Calculated properties

[r2SCAN+U] Ba2CoO6Ti (C2/m, No. 12): elastic constant C11 = 231 GPa, elastic constant C12 = 79.9 GPa, elastic constant C13 = 70.0 GPa, elastic constant C22 = 205 GPa, elastic constant C23 = 58.6 GPa, elastic constant C33 = 256 GPa
[r2SCAN] Ca2ZrPd9 (P4/mmm): elastic constant C11 = 168 GPa, elastic constant C12 = 112 GPa, elastic constant C13 = 102 GPa, elastic constant C33 = 162 GPa, elastic constant C44 = 63.2 GPa, elastic constant C66 = 70.5 GPa
[r2SCAN] AgSr4Zn (P4/mmm, No. 123): imaginary dielectric function ε_2 (interband only) at 0.5 eV = 58, imaginary dielectric function ε_2 (interband only) at 0.75 eV = 21, imaginary dielectric function ε_2 (interband only) at 1 eV = 17, imaginary dielectric function ε_2 (interband only) at 1.25 eV = 17, imaginary dielectric function ε_2 (interband only) at 1.5 eV = 14, imaginary dielectric function ε_2 (interband only) at 2 eV = 6.4
[r2SCAN] Y3In2Al2 (C2/m): unscreened plasma energy of the conduction electrons = 3.01 eV, lowest bare plasma energy over all polarisations = 2.74 eV, first (lowest) plasmon energy = 12.81 eV, localised surface plasmon Q factor (−ε_1/ε_2) for 633 nm light = 0.02, solar absorptivity of the opaque material = 45 %, daylight transmittance of a 10 nm film = 32 %
[r2SCAN] LiTh2Si2 (P4/mbm): bulk resistivity times mean free path along the axis where the product is largest = 79.5 ×10⁻¹⁶ Ω m²
[r2SCAN] Ti2MoZn (P4/mmm): unscreened plasma energy of the conduction electrons = 4.55 eV, lowest bare plasma energy over all polarisations = 4.00 eV, first (lowest) plasmon energy = 15.52 eV, solar absorptivity of the opaque material = 39 %, daylight transmittance of a 10 nm film = 14 %, width of the hyperbolic frequency range = 0.00 eV
[r2SCAN] Hf2Ni12P7 (P-6): Hf 5d partial density of states at the Fermi level per eV per Hf atom = 0.49, Ni 3d partial density of states at the Fermi level per eV per Ni atom = 0.35, P 3p partial density of states at the Fermi level per eV per P atom = 0.19
[r2SCAN] Sr2MgIr4Sn3 (P-4m2): imaginary dielectric function ε_2 (interband only) at 0.5 eV = 59, imaginary dielectric function ε_2 (interband only) at 0.75 eV = 41, imaginary dielectric function ε_2 (interband only) at 1 eV = 29, imaginary dielectric function ε_2 (interband only) at 1.25 eV = 26, imaginary dielectric function ε_2 (interband only) at 1.5 eV = 21, imaginary dielectric function ε_2 (interband only) at 2 eV = 18
[r2SCAN] RhPt (R-3m): C_abs/V of a small sphere in water (400–700 nm) = 7.8 μm²/μm³, C_abs/V of a small sphere in water (700–1350 nm) = 1.5 μm²/μm³
[r2SCAN] La3NiSi3 (C2/m, No. 12): DOS(E_F) = 0.43 per eV per atom
[r2SCAN] La2PtSn2 (C2/m): unscreened plasma energy of the conduction electrons = 2.18 eV, lowest bare plasma energy over all polarisations = 1.74 eV, first (lowest) plasmon energy = 12.58 eV, solar absorptivity of the opaque material = 51 %, daylight transmittance of a 10 nm film = 26 %, width of the hyperbolic frequency range = 0.00 eV
[r2SCAN] CoFe3 (P21/m, No. 11): intraband plasma frequency = 6.13 eV, square root of the mean-square Fermi velocity = 6.19 ×10⁵ m/s, ρλ = 10.9 ×10⁻¹⁶ Ω m², ħω_p,min = 5.88 eV, ħω_p (max) = 6.25 eV, ρλ product along the best axis = 10.0 ×10⁻¹⁶ Ω m²